r2SCAN run on L21 AuAgZn2 finished: elastic stiffness coefficient c44 = 59.44 GPa, ν_VRH = 0.400
PET-MAD-S 1.6 (machine-learned potential) run on Ti2V2Cu3 in P3m1 finished: elastic stiffness coefficient c44 = 69.90 GPa, ν_VRH = 0.265, longitudinal wave velocity of the polycrystalline aggregate = 5.981 km/s, isotropic aggregate VS = 3.381 km/s, θD^el = 471.8 K
PBEsol run on Ru2NiSnSi2 (ruthenium nickel tin silicide) in P4/mmm, No. 123, with the lattice vectors of Ru2NiGeSi2 (remark: doubtful: a control may not isolate what it is meant to, or may not be quite as described) finished: elastic stiffness coefficient c44 = 100.1 GPa
SevenNet-l3i5 (machine-learned potential) run on MgMnSn2O6 in R3 finished: elastic stiffness coefficient c44 = 48.81 GPa, ν_VRH = 0.317, longitudinal wave velocity of the polycrystalline aggregate = 6.186 km/s, isotropic aggregate VS = 3.203 km/s, θD^el = 464.4 K
SevenNet-0 (machine-learned potential) run on CuLi2InF6 (copper lithium indium fluoride) in R3, No. 146 finished: elastic stiffness coefficient c44 = 9.14 GPa, ν_VRH = 0.368, longitudinal wave velocity of the polycrystalline aggregate = 3.892 km/s, isotropic aggregate VS = 1.776 km/s, θD^el = 261.4 K
PBEsol run on Mg3Hg3Se2Te4 in P3m1, No. 156 finished: elastic stiffness coefficient c44 = 11.39 GPa, ν_VRH = 0.358, longitudinal wave velocity of the polycrystalline aggregate = 3.147 km/s, isotropic aggregate VS = 1.481 km/s, θD^el = 157.0 K
PBEsol run on Li-Nb-Rh-Tl compound LiNbRhTl in F-43m, No. 216 finished: elastic stiffness coefficient c44 = 80.11 GPa, ν_VRH = 0.331, longitudinal wave velocity of the polycrystalline aggregate = 4.601 km/s, isotropic aggregate VS = 2.314 km/s, θD^el = 307.9 K
MACE-MPA-0 (machine-learned potential) run on NbS (niobium sulfide) in I4_1md, No. 109 finished: elastic stiffness coefficient c44 = 72.35 GPa, ν_VRH = 0.359, longitudinal wave velocity of the polycrystalline aggregate = 7.723 km/s, isotropic aggregate VS = 3.624 km/s, θD^el = 486.9 K
SevenNet-0 (machine-learned potential) run on Y3Co7Pt2 in R-3m finished: elastic stiffness coefficient c44 = 33.29 GPa, ν_VRH = 0.393, longitudinal wave velocity of the polycrystalline aggregate = 4.046 km/s, isotropic aggregate VS = 1.698 km/s, θD^el = 231.3 K
SevenNet-0 (machine-learned potential) run on ErAlB2O6 in R-3 finished: elastic stiffness coefficient c44 = 66.37 GPa, ν_VRH = 0.289, longitudinal wave velocity of the polycrystalline aggregate = 7.105 km/s, isotropic aggregate VS = 3.868 km/s, θD^el = 600.2 K
PBEsol run on Y3Sc3Al2N8 in R3m finished: elastic stiffness coefficient c44 = 127.5 GPa, ν_VRH = 0.242, longitudinal wave velocity of the polycrystalline aggregate = 8.448 km/s, isotropic aggregate VS = 4.926 km/s, θD^el = 718.4 K
PET-OMat-S (machine-learned potential) run on Y-Pd-Zn compound Y3PdZn2 in P4/mmm, No. 123 finished: elastic stiffness coefficient c44 = 32.87 GPa, ν_VRH = 0.295, longitudinal wave velocity of the polycrystalline aggregate = 4.181 km/s, isotropic aggregate VS = 2.254 km/s, θD^el = 265.6 K
PBEsol run on Rh-Co compound RhCo5 in P-62m, No. 189 finished: elastic stiffness coefficient c44 = 106.3 GPa, ν_VRH = 0.296, longitudinal wave velocity of the polycrystalline aggregate = 6.273 km/s, isotropic aggregate VS = 3.374 km/s, θD^el = 503.5 K
EAM (force field) run on W-Pt compound WPt7 in I4/mmm, No. 139 finished: elastic stiffness coefficient c44 = 65.24 GPa, ν_VRH = 0.408, longitudinal wave velocity of the polycrystalline aggregate = 3.822 km/s, isotropic aggregate VS = 1.505 km/s, θD^el = 204.1 K
SevenNet-0+D3(BJ) (machine-learned potential) run on CaY2ZrO6 in R3 finished: elastic stiffness coefficient c44 = 57.31 GPa, ν_VRH = 0.314, longitudinal wave velocity of the polycrystalline aggregate = 6.526 km/s, isotropic aggregate VS = 3.401 km/s, θD^el = 468.2 K
SevenNet-0 (machine-learned potential) run on Mg-Pd-Al compound MgPd5Al4 in P4/mmm, No. 123 finished: elastic stiffness coefficient c44 = 43.55 GPa, ν_VRH = 0.404, longitudinal wave velocity of the polycrystalline aggregate = 4.894 km/s, isotropic aggregate VS = 1.965 km/s, θD^el = 268.9 K